Simulation summary

According to r²SCAN+rVV10, rhombohedral EuS2Tl [R-3m, no. 166] has a calculated band gap of 0.00 eV. At the HSE06 level, trigonal F6MoRb2 [P-3m1, no. 164] shows a calculated band gap of 2.17 eV. According to HSE06, monoclinic K3La2NdTe6 [C2/m, no. 12] (remark: 4f levels left out) has a calculated band gap of 2.09 eV. According to HSE06, RbInI3 [P-1] has a calculated band gap of 2.94 eV. At the HSE06 level, trigonal Ac2AsClH2 [P-3m1, no. 164] shows a calculated band gap of 2.10 eV. According to HSE06, rhombohedral As2NiRb4 [R-3m, no. 166] has a calculated band gap of 1.72 eV. At the r²SCAN+rVV10 level, monoclinic Br6CdTe [C2/m, no. 12] shows a calculated band gap of 2.23 eV. At the HSE06 level, NaMg(SO4)F [C2/c] shows a calculated band gap of 7.88 eV. At the r2SCAN level, tetragonal CuZnZr4 [P4/mmm, no. 123] shows a calculated band gap of 0.00 eV. According to HSE06, TlAs4O6Br [P6/mmm] has a calculated band gap of 4.35 eV. According to HSE06, La6CSe3S2 [C2/m] has a calculated band gap of 0.00 eV. At the r2SCAN level, orthorhombic AuCoTi3 [Cmcm, no. 63] shows a calculated band gap of 0.00 eV.